At the SCAN level, LiAsF₆ (R3̄, rhombohedral) (biaxial ε∥ = +1.6%, (0001) plane) shows a calculated Eg (direct) of 6.396 eV.